Q: What does DFT (r2SCAN) give for the calcium platinum zinc phosphide Ca2PtZn2P3 in P6_3/mmc?
A: The bulk modulus is 86 GPa.

Task: estimate the DFT (r2SCAN) result for AgCd3 intermetallic in P6_3/mmc.
Answer: density 9.32 g/cm³, energy above competing phases -5 meV/atom, cohesive energy 1.57 eV/atom and states at Fermi level 0.24 per eV per atom

Q: What does r2SCAN, from the Fermi surface give for Ag2Au4Bi intermetallic in Cmcm?
A: The mean plasma frequency is 5.91 eV.

Q: What does a thermal average over PBEsol's bands (fitted to HSE06's) give for 1T-GeS2 (carriers: electrons)?
A: The electrons' conductivity mass on HSE06's bands is 0.384 mₑ.

Task: estimate the DFT-PBEsol result for the tungsten osmium carbide W2OsC in R-3m.
Answer: shear modulus 183 GPa and Young's modulus 467 GPa

Q: What does DFT (r2SCAN) give for the bismuth niobium molybdenum oxide BiNbMo4O16 in Pma2?
A: The theoretical least direct gap is 0.63 eV.

Q: What does r2SCAN, quasi-harmonic to first order give for NOP in I-43m?
A: The mean linear thermal expansion at 300 K by r2SCAN is 2.6 10⁻⁶/K, the mean linear thermal expansion from 300 to 1000 K by r2SCAN is 4.9 10⁻⁶/K, the mean Grüneisen parameter at 300 K by r2SCAN is 0.09 and the thermal pressure coefficient at 300 K by r2SCAN is 0.11 MPa/K.

Task: estimate the DFT (r2SCAN) result for the zirconium tin oxide ZrSnO4 in Pmmm.
Answer: density 6.06 g/cm³, energy above competing phases 40 meV/atom and cohesive energy 6.15 eV/atom

Q: What does r2SCAN+rVV10 give for Ge3Te4 in R-3m?
A: The density is 6.35 g/cm³, the energy above competing phases is 30 meV/atom, the cohesive energy is 3.20 eV/atom and the states at Fermi level is 0.59 per eV per atom.

Task: estimate the Boltzmann equation in r2SCAN+U result for CrLu2O7Sb in Imma (temperature: 300).
Answer: mean width of the phonons, as a share of their frequency, in r2SCAN+U at 300 K 5.1 % and share of the lattice thermal conductivity that is tunnelling between modes at 300 K by the Boltzmann equation in r2SCAN+U 27.54 %

Q: What does hybrid DFT (HSE06) give for the magnesium tantalum oxide MgTa2O4 in Pnnm?
A: The theoretical band gap is 2.36 eV.

Task: estimate the Boltzmann equation in r2SCAN result for Al4N4OZn in Cmc2_1.
Answer: share of the lattice thermal conductivity that is tunnelling between modes at 300 K by the Boltzmann equation in r2SCAN 1.00 %, ratio of the best direction's lattice thermal conductivity to the worst's at 300 K by the Boltzmann equation in r2SCAN 2.45, lattice thermal conductivity in its worst direction at 300 K by the Boltzmann equation in r2SCAN 23.33 W/(m K), mean width of the phonons, as a share of their frequency, at 300 K by the Boltzmann equation in r2SCAN 0.40 %, mean lattice thermal conductivity at 300 K by the Boltzmann equation in r2SCAN 45.41 W/(m K) and lattice thermal conductivity in r2SCAN at 300 K in grains of 20 nm 12.2 W/(m K)